Simulation summary

At the GGA-PBEsol level, AuCdGaTe3 (Cm) shows a bulk modulus K of 49 GPa. At the BLYP level, Rb3KS2 (P-4m2) shows a bulk modulus K of 15 GPa. According to r2SCAN+D3(BJ), CsNbI6 (R-3m) has a lowest zone-centre optic mode frequency (negative when imaginary) of -26.65 1/cm. At the PET-OMat-S (machine-learned potential) level, CuAuAl2O4 (P-6m2) (m/n superlattice, m = 1, n = 1) shows a Hill-averaged shear modulus GH of 75.83 GPa, a Hill-averaged Young's modulus of 197.9 GPa, a highest phonon frequency at q = 0 for the cell used in the calculation of 762.3 1/cm, a polycrystalline Poisson's ratio ν (Hill average) of 0.305, an isotropic aggregate VP of 6.106 km s⁻¹ and a transverse wave speed cT in a polycrystalline solid of 3.234 km s⁻¹. At the r2SCAN+D3(BJ)-ATM level, GaAlTe2Se (Cc) shows a volume of 30 A^3/atom. At the r2SCAN-L level, Sn4Se3S3 (P2/m) (remark: doubtful: it includes the strain energy of another functional's geometry) shows an enthalpy of mixing ΔH_mix from the R-3m end members Sn2Se3 and Sn2S3 of 8.025 meV atom⁻¹. According to GGA-PBEsol, SrMgAg2In2 (P-3m1) has a mean density of states in a window of roughly ±0.2 eV centred on EF of 0.428 states/eV per atom. According to GGA-PBEsol, MgCu2GeTeSe3 (Cm) has a volume of 24 A^3/atom. At the SCAN+rVV10 level, TlGaSSe (C2/m) (+1.5% uniaxial strain along [100]) shows a calculated VBM–CBM gap of 0.6 eV. According to HISS, Ag2AlSn (P4/mmm) has a mean density of states in a window of roughly ±0.2 eV centred on EF of 0.260 states/eV per atom. At the MACE-MPA-0 (machine-learned potential) level, Rb3CuI2 (Immm) (under biaxial strain of +1.5% in the (001) plane) shows a ΔE vs. the undeformed cell of 1.002 meV atom⁻¹ and a ⟨σ∥⟩ (tension positive) of 0.211 GPa. At the BEEF-vdW level, In2GaAlSb4 (P-4m2) (remark: without LO-TO splitting) shows a maximum zone-center phonon frequency (no LO-TO splitting) of 298 1/cm. According to r2SCAN+rVV10, SnBi4Se7 (P-3m1) (remark: without LO-TO splitting) has a maximum zone-center phonon frequency (no LO-TO splitting) of 181 1/cm. At the HSE06 hybrid DFT level, Au5Cu (Pmmm) shows a mean density of states in a window of roughly ±0.2 eV centred on EF of 0.223 states/eV per atom. According to DFT-LDA, Y2CBr2 (R-3m) (remark: without LO-TO splitting) has a maximum zone-center phonon frequency (no LO-TO splitting) of 515 1/cm. According to HSE06 hybrid DFT, CsCl-type RhIn (Pm-3m) (under biaxial strain of +0.8% in the (110) plane) has a calculated VBM–CBM gap of 0.0 eV. According to rVV10, TaMoS3Te (P3m1) ((0001)-plane biaxial strain: +2%, cell clamped out of plane) has a calculated VBM–CBM gap of 0.0 eV. According to GGA-PBEsol, Ca3SiO5 (P-43m) has a lowest zone-centre optic mode frequency (negative when imaginary) of 140.4 1/cm, an average high-frequency dielectric constant of 3.366, a directionally averaged lattice thermal conductivity κL at 300 K of 3.993 W/(m·K), a Tr(κL)/3 at 300 K with zero isotopic mass variance of 4.005 W/(m·K), a zero-frequency electronic refractive index (directional average) of 1.835 and a double refraction (ne − no) of 0.000. In the lab, Ca3SiO5 (alite) shows a refractive index of 1.718 (at 589 nm). In the lab, Ca3SiO5 (hatrurite, R3m) shows a size of the birefringence of 0.006 (at 589 nm, approximate value, natural mineral). According to optPBE-vdW, Pt2CuGa (Cmmm) has a mean density of states in a window of roughly ±0.2 eV centred on EF of 0.307 states/eV per atom, a Fermi velocity averaged over the Fermi surface of 7.594 10⁵ m/s, a ħω_p (directional average) of 5.907 eV and a ρ × λ (directional average) of 11.30 10⁻¹⁶ Ω m². At the DFT-LDA level, Sc2NiAs (Amm2) shows a lowest zone-centre optic mode frequency (negative when imaginary) of 124.8 1/cm. At the PBE0 level, wurtzite gallium(III) nitride (under biaxial strain of +2% in the (10-10) plane) shows a calculated VBM–CBM gap of 3.6 eV. In the lab, unstrained GaN (2H, P63mc) shows a band gap of 3.39 eV (direct). According to GGA-PBEsol, Ra2YAsO6 (Fm-3m) has an elastic Debye temperature θD of 439.9 K. According to TM, NbPd2 (Immm) has a mean density of states in a window of roughly ±0.2 eV centred on EF of 0.622 states/eV per atom and a Fermi velocity averaged over the Fermi surface of 5.468 10⁵ m/s. According to GGA-PBEsol, YMg5 (P6/mmm) has a mean density of states in a window of roughly ±0.2 eV centred on EF of 0.583 states/eV per atom, a ħω_p (directional average) of 4.338 eV, a ħω_p,ab of 4.015 eV, a c-axis Drude plasma frequency of 4.921 eV, a ρ × λ (directional average) of 14.92 10⁻¹⁶ Ω m² and an ab-plane ρ × λ of 17.25 10⁻¹⁶ Ω m². According to HSE06 hybrid DFT, dilithium peroxide (P4_2/mnm) has a cell parameter a of 4.766 Å, a unit-cell parameter c of 3.415 Å, a calculated density of 1.964 g/cm^3, an average distance from each atom to its closest neighbor of 1.699 Å, a minimum distance from O to its nearest neighbors of 1.489 Å and a distance from oxygen to the furthest atom in its first coordination sphere of 1.489 Å. When LiO (P63/mmc) is measured, the density is 2.36 g/cm³ (given as specific gravity). According to r2SCAN meta-GGA, Nb2CoAl8 (P4/mmm) has a phonon contribution to the basal-plane electrical resistivity at 300 K of 29.85 μΩ cm, a c-axis electron-phonon resistivity at 300 K of 43.29 μΩ cm, an electron-phonon coupling strength λ of 0.708 and an electron mean free path (EMFP) at 300 K of 4.850 nm. According to r2SCAN meta-GGA, CsKRb2Mg4P4 (I4mm) has a low-frequency dielectric constant of 10. At the HSE06 hybrid DFT level, MoW3 (Immm) (under biaxial strain of +2% in the (010) plane) shows a calculated VBM–CBM gap of 0.0 eV. According to PET-OMat-S (machine-learned potential), ScNb3Zr2 (P-62m) (remark: without LO-TO splitting) has a maximum zone-center phonon frequency (no LO-TO splitting) of 226 1/cm. At the GGA-PBEsol level, BeCuF4 (P2_1/c) shows a lowest zone-centre optic mode frequency (negative when imaginary) of -306.5 1/cm. At the GGA-PBEsol level, Sn2TaSe4Te2 (C2/m) shows a cell parameter a of 13.96 Å, a cell length b of 3.704 Å, a unit-cell parameter c of 9.499 Å, a calculated density of 6.841 g/cm^3, an average distance from each atom to its closest neighbor of 2.671 Å and an angle β between the conventional lattice vectors a and c of 102.0 deg. At the HSE06 hybrid DFT level, RuRh (P-6m2) shows a mean density of states in a window of roughly ±0.2 eV centred on EF of 0.797 states/eV per atom and a Fermi velocity averaged over the Fermi surface of 6.165 10⁵ m/s.